Calculations on the second intermediate in the aqueous cleavage of the Si-O bond of SiF3-OSi(OH)2F (a cluster model of SiO2) by acid hydrolysis with H3O⁺ (3 further explicit waters, etchant at 1 mol/L, associative path; at this point: adduct) with ωB97M-V/SMD//B3LYP-D4 yield a Si-O Wiberg bond order (bond to the leaving group) of 0.66, an intrinsic atomic orbital (IAO) charge on the Si center of 2.02 e and a leaving O atom charge (IAO) of -1.02 e. Calculations on the second transition state in the aqueous cleavage of the Si-O bond of Si(CH2NH2)(OH)2-OSiH3 (a cluster model of a low-k film or a silane's monolayer) by water (3 further explicit waters, in pure water, associative path; at this point: Si-O breaks) with ωB97M-V/SMD//B3LYP-D4 yield a Si-O Wiberg bond order (bond to the leaving group) of 0.24, an intrinsic atomic orbital (IAO) charge on the Si center of 1.79 e and a leaving O atom charge (IAO) of -1.05 e. With ωB97M-V/SMD//B3LYP-D4, we obtain for the third transition state in the aqueous cleavage of the Si-O bond of Si(OH)2-O in the ring Si(OH)2O(Si(OH)2O)2 (a cluster model of strained SiO2) by HF with H3O⁺ (3 further explicit waters, etchant at 1 mol/L, its parts already together, associative path; at this point: Si-O breaks) a Si-O Wiberg bond order (bond to the leaving group) of 0.23, an intrinsic atomic orbital (IAO) charge on the Si center of 1.96 e and a leaving O atom charge (IAO) of -0.87 e. With ωB97M-V/SMD//B3LYP-D4, we obtain for the first transition state in the aqueous cleavage of the Si-O bond of SiF3-OSiF3 (a cluster model of SiO2) by acid hydrolysis with H3O⁺ (3 further explicit waters, etchant at 1 mol/L, associative path; at this point: Si-O forms and H transfer) (remark: the vibrations don't confirm a saddle) a Si-O Wiberg bond order (bond to the leaving group) of 0.69, an intrinsic atomic orbital (IAO) charge on the Si center of 2.12 e, a leaving O atom charge (IAO) of -1.02 e and a Si-O WBO (bond being formed) of 0.18. With ωB97M-V/SMD//B3LYP-D4, we obtain for the second transition state in the aqueous cleavage of the Si-O bond of Si(CH3)(OH)2-OSiH3 (a cluster model of a low-k organosilicate) by OH⁻ (3 further explicit waters, etchant at 1 mol/L, associative path; at this point: Si-O breaks) a Si-O Wiberg bond order (bond to the leaving group) of 0.24, an intrinsic atomic orbital (IAO) charge on the Si center of 1.78 e and a leaving O atom charge (IAO) of -1.06 e. With ωB97M-V/SMD//B3LYP-D4, we obtain for the first transition state in the aqueous cleavage of the Si-O bond of Si(OH)2-O in the ring Si(OH)2O(SiH2O)4 (a cluster model of SiO2) by H3PO4 (3 further explicit waters, etchant at 1 mol/L, associative path; at this point: Si-O forms) a Si-O Wiberg bond order (bond to the leaving group) of 0.62, an intrinsic atomic orbital (IAO) charge on the Si center of 1.88 e, a leaving O atom charge (IAO) of -1.03 e and a Si-O WBO (bond being formed) of 0.27. With ωB97M-V/SMD//B3LYP-D4, we obtain for the first intermediate in the aqueous cleavage of the Si-O bond of SiF2-O in the ring SiF2O(SiH2O)3 (a cluster model of SiO2) by water (helped by H3PO4) (3 further explicit waters, etchant at 1 mol/L, associative path; at this point: adduct) a Si-O Wiberg bond order (bond to the leaving group) of 0.65, an intrinsic atomic orbital (IAO) charge on the Si center of 1.97 e and a leaving O atom charge (IAO) of -1.00 e. Calculations on the first intermediate in the aqueous cleavage of the Si-O bond of Si(OPO(OH)2)(OSiH3)2-OSiH3 (a cluster model of SiO2) by water (3 further explicit waters, in pure water, associative path; at this point: adduct) with ωB97M-V/SMD//B3LYP-D4 yield a Si-O Wiberg bond order (bond to the leaving group) of 0.58, an intrinsic atomic orbital (IAO) charge on the Si center of 1.88 e and a leaving O atom charge (IAO) of -1.00 e. Calculations on the first intermediate in the aqueous cleavage of the Si-O bond of Si(OH)3-OGe(OH)3 (a cluster model of SiGe's oxide) by water (helped by H3PO4) (3 further explicit waters, etchant at 1 mol/L, associative path; at this point: adduct) with ωB97M-V/SMD//B3LYP-D4 yield a Si-O Wiberg bond order (bond to the leaving group) of 0.70, an intrinsic atomic orbital (IAO) charge on the Si center of 1.88 e and a leaving O atom charge (IAO) of -0.98 e. With ωB97M-V/SMD//B3LYP-D4, we obtain for the second transition state in the aqueous cleavage of the Si-O bond of Si(CH2SiH3)(OH)2-OSiH3 (a cluster model of a low-k film or a silane's monolayer) by acid hydrolysis with H3O⁺ (3 further explicit waters, etchant at 1 mol/L, associative path; at this point: Si-O breaks and H transfer) a Si-O Wiberg bond order (bond to the leaving group) of 0.30, an intrinsic atomic orbital (IAO) charge on the Si center of 1.79 e and a leaving O atom charge (IAO) of -0.84 e. Calculations on the first intermediate in the aqueous cleavage of the Si-O bond of Si(OH)3-OAs(OH)2 (a cluster model of arsenic-doped oxide) by HF2⁻ (3 further explicit waters, etchant at 1 mol/L, associative path; at this point: adduct) with ωB97M-V/SMD//B3LYP-D4 yield a Si-O Wiberg bond order (bond to the leaving group) of 0.68, an intrinsic atomic orbital (IAO) charge on the Si center of 1.88 e, a leaving O atom charge (IAO) of -0.97 e and a bond order (Wiberg) of the new Si–F linkage of 0.44. With ωB97M-V/SMD//B3LYP-D4, we obtain for the second transition state in the aqueous cleavage of the Si-O bond of Si(CH3)3-OSiH3 (a cluster model of a low-k organosilicate) by OH⁻ with N(CH3)4⁺ (3 further explicit waters, etchant at 1 mol/L, its parts already together, associative path; at this point: Si-O breaks) a Si-O Wiberg bond order (bond to the leaving group) of 0.18, an intrinsic atomic orbital (IAO) charge on the Si center of 1.52 e and a leaving O atom charge (IAO) of -1.06 e. With ωB97M-V/SMD//B3LYP-D4, we obtain for the third transition state for cleavage of the Si–O bond in the SiO2 cluster model Si(OH)3-OSi(OH)3 by HF2⁻ in aqueous solution (3 further explicit waters, etchant at 1 mol/L, associative path; at this point: Si-O breaks) a Si-O Wiberg bond order (bond to the leaving group) of 0.20, an intrinsic atomic orbital (IAO) charge on the Si center of 1.96 e and a leaving O atom charge (IAO) of -0.90 e. With ωB97M-V/SMD//B3LYP-D4, we obtain for the third intermediate in the aqueous cleavage of the Si-O bond of SiF3-OSiH3 (a cluster model of SiO2) by HF2⁻ (3 further explicit waters, etchant at 1 mol/L, associative path; at this point: adduct) a Si-O Wiberg bond order (bond to the leaving group) of 0.39, an intrinsic atomic orbital (IAO) charge on the Si center of 2.00 e and a leaving O atom charge (IAO) of -0.85 e. Calculations on the first transition state in the aqueous cleavage of the Si-O bond of Si(OSiH3)2(OH)-OSiH3 (a cluster model of SiO2) by H2O2 (keeping its O-O bond) (3 further explicit waters, etchant at 1 mol/L, associative path; at this point: Si-O forms and H transfer) with ωB97M-V/SMD//B3LYP-D4 yield a Si-O Wiberg bond order (bond to the leaving group) of 0.57, an intrinsic atomic orbital (IAO) charge on the Si center of 1.86 e, a leaving O atom charge (IAO) of -1.02 e and a Si-O WBO (bond being formed) of 0.39. With ωB97M-V/SMD//B3LYP-D4, we obtain for TS2 for Si–O cleavage in Si(OSiH3)F2-OSiH3 (SiO2 cluster model) by HF + H3O⁺ in water (3 further explicit waters, etchant at 1 mol/L, its parts already together, associative path; at this point: H transfer) a Si-O Wiberg bond order (bond to the leaving group) of 0.49, an intrinsic atomic orbital (IAO) charge on the Si center of 2.01 e and a leaving O atom charge (IAO) of -0.91 e. Calculations on the TS3 structure on the Si–O cleavage pathway of Si(OSiH3)(OH)2-OSiH3 (a molecular model of SiO2) reacting with HF in water (2 further explicit waters, etchant at 1 mol/L, associative path; at this point: Si-O breaks) with ωB97M-V/SMD//B3LYP-D4 yield a Si-O Wiberg bond order (bond to the leaving group) of 0.20, an intrinsic atomic orbital (IAO) charge on the Si center of 1.96 e and a leaving O atom charge (IAO) of -0.88 e. With ωB97M-V/SMD//B3LYP-D4, we obtain for the first transition state in the aqueous cleavage of the Si-O bond of Si(OH)3-OSiH3 (a cluster model of SiO2) by HF2⁻ (2 further explicit waters, etchant at 1 mol/L, associative path; at this point: Si-F forms) a Si-O Wiberg bond order (bond to the leaving group) of 0.64, an intrinsic atomic orbital (IAO) charge on the Si center of 1.91 e, a leaving O atom charge (IAO) of -1.03 e and a Si-F WBO (bond being formed) of 0.24. With ωB97M-V/SMD//B3LYP-D4, we obtain for the third transition state in the aqueous cleavage of the Si-O bond of Si(OSi(OH)3)2F-OSi(OH)3 (a cluster model of SiO2) by HF2⁻ (3 further explicit waters, etchant at 1 mol/L, associative path; at this point: Si-O breaks) a Si-O Wiberg bond order (bond to the leaving group) of 0.22, an intrinsic atomic orbital (IAO) charge on the Si center of 2.02 e and a leaving O atom charge (IAO) of -0.87 e. With ωB97M-V/SMD//B3LYP-D4, we obtain for the first intermediate in the aqueous cleavage of the Si-O bond of Si(CH3)2(OH)-OSiH3 (a cluster model of a low-k organosilicate) by HF (3 further explicit waters, etchant at 1 mol/L, associative path; at this point: adduct) a Si-O Wiberg bond order (bond to the leaving group) of 0.51, an intrinsic atomic orbital (IAO) charge on the Si center of 1.72 e, a leaving O atom charge (IAO) of -1.02 e and a bond order (Wiberg) of the new Si–F linkage of 0.45. Calculations on the sixth transition state in the aqueous cleavage of the Si-O bond of SiF3-OSi(OH)3 (a cluster model of SiO2) by HO2⁻ (keeping its O-O bond) (3 further explicit waters, etchant at 1 mol/L, associative path; at this point: Si-O breaks) with ωB97M-V/SMD//B3LYP-D4 yield a Si-O Wiberg bond order (bond to the leaving group) of 0.17, an intrinsic atomic orbital (IAO) charge on the Si center of 1.97 e and a leaving O atom charge (IAO) of -0.88 e. With ωB97M-V/SMD//B3LYP-D4, we obtain for transition state 1 in the aqueous-phase Si–O scission of the SiO2 model cluster Si(OH)F2-OSiH3 by HCl (3 further explicit waters, etchant at 1 mol/L, its parts already together, associative path; at this point: Si-Cl forms) a Si-O Wiberg bond order (bond to the leaving group) of 0.71, an intrinsic atomic orbital (IAO) charge on the Si center of 1.94 e, a leaving O atom charge (IAO) of -1.01 e and a Si-Cl WBO (bond being formed) of 0.35. Calculations on the intermediate in the aqueous cleavage of the Si-O bond of Si(CH3)-O at a corner of the cage Si4O6, whose other corners bear H (a cluster model of a low-k organosilicate) by HF with H3O⁺ (3 further explicit waters, etchant at 1 mol/L, its parts already together, associative path; at this point: adduct) with ωB97M-V/SMD//B3LYP-D4 yield a Si-O Wiberg bond order (bond to the leaving group) of 0.54, an intrinsic atomic orbital (IAO) charge on the Si center of 1.78 e, a leaving O atom charge (IAO) of -1.04 e and a bond order (Wiberg) of the new Si–F linkage of 0.40. Calculations on the first transition state in the aqueous cleavage of the Si-O bond of Si(OH)-O at a bridgehead of the cage Si(OSiH2O)3SiH (a cluster model of SiO2) by HF (3 further explicit waters, etchant at 1 mol/L, associative path; at this point: Si-F forms and H transfer) with ωB97M-V/SMD//B3LYP-D4 yield a Si-O Wiberg bond order (bond to the leaving group) of 0.69, an intrinsic atomic orbital (IAO) charge on the Si center of 1.91 e, a leaving O atom charge (IAO) of -1.01 e and a Si-F WBO (bond being formed) of 0.20. With ωB97M-V/SMD//B3LYP-D4, we obtain for the first intermediate (IM1) of the aqueous SiF3-OSi(OSiH3)3 + HF reaction (Si–O cleavage, SiO2 cluster model) (3 further explicit waters, etchant at 1 mol/L, associative path; at this point: adduct) a Si-O Wiberg bond order (bond to the leaving group) of 0.66, an intrinsic atomic orbital (IAO) charge on the Si center of 2.06 e and a leaving O atom charge (IAO) of -1.01 e. With ωB97M-V/SMD//B3LYP-D4, we obtain for the fourth transition state in the aqueous cleavage of the Si-O bond of Si(NHSiH3)2(OH)-OSiH3 (a cluster model of silicon oxynitride) by H3PO4 (3 further explicit waters, etchant at 1 mol/L, associative path; at this point: 2 H transfers) a Si-O Wiberg bond order (bond to the leaving group) of 0.59, an intrinsic atomic orbital (IAO) charge on the Si center of 1.76 e and a leaving O atom charge (IAO) of -1.03 e. With ωB97M-V/SMD//B3LYP-D4, we obtain for the first intermediate in the aqueous cleavage of the Si-O bond of Si(OH)3-OAs(OH)2 (a cluster model of arsenic-doped oxide) by water (helped by H3PO4) (3 further explicit waters, etchant at 1 mol/L, associative path; at this point: adduct) a Si-O Wiberg bond order (bond to the leaving group) of 0.59, an intrinsic atomic orbital (IAO) charge on the Si center of 1.85 e and a leaving O atom charge (IAO) of -0.96 e. With ωB97M-V/SMD//B3LYP-D4, we obtain for the TS3 structure on the Si–O cleavage pathway of Si(OSiH3)3-OH (a molecular model of SiO2) reacting with NH3 in water (3 further explicit waters, etchant at 1 mol/L, associative path; at this point: 3 H transfers) a Si-O Wiberg bond order (bond to the leaving group) of 0.52, an intrinsic atomic orbital (IAO) charge on the Si center of 1.78 e and a leaving O atom charge (IAO) of -0.85 e. With ωB97M-V/SMD//B3LYP-D4, we obtain for the first transition state in the aqueous cleavage of the Si-O bond of Si(OH)3-OZr(OH)3 (a cluster model of a silicate of Zr) by HF with H3O⁺ (3 further explicit waters, etchant at 1 mol/L, its parts already together, associative path; at this point: Si-F forms) a Si-O Wiberg bond order (bond to the leaving group) of 0.72, an intrinsic atomic orbital (IAO) charge on the Si center of 1.90 e, a leaving O atom charge (IAO) of -0.88 e and a Si-F WBO (bond being formed) of 0.23. Calculations on the second transition state in the aqueous cleavage of the Si-O bond of Si(OSiH3)F2-OSiH3 (a cluster model of SiO2) by OH⁻ with N(CH3)4⁺ (3 further explicit waters, etchant at 1 mol/L, its parts already together, associative path; at this point: Si-O breaks) with ωB97M-V/SMD//B3LYP-D4 yield a Si-O Wiberg bond order (bond to the leaving group) of 0.14, an intrinsic atomic orbital (IAO) charge on the Si center of 2.01 e and a leaving O atom charge (IAO) of -1.05 e. Calculations on the second transition state in the aqueous cleavage of the Si-O bond of Si(OSiH3)2(CH3)-OSiH3 (a cluster model of a low-k organosilicate) by HF with HCl (3 further explicit waters, etchant at 1 mol/L, its parts already together, associative path; at this point: Si-O breaks) with ωB97M-V/SMD//B3LYP-D4 yield a Si-O Wiberg bond order (bond to the leaving group) of 0.20, an intrinsic atomic orbital (IAO) charge on the Si center of 1.84 e and a leaving O atom charge (IAO) of -0.87 e. Calculations on the third intermediate in the aqueous cleavage of the Si-O bond of Si(OSiH3)(OH)2-OSiH3 (a cluster model of SiO2) by water (helped by HF) (3 further explicit waters, etchant at 1 mol/L, associative path; at this point: adduct) with ωB97M-V/SMD//B3LYP-D4 yield a Si-O Wiberg bond order (bond to the leaving group) of 0.36, an intrinsic atomic orbital (IAO) charge on the Si center of 1.88 e and a leaving O atom charge (IAO) of -0.84 e.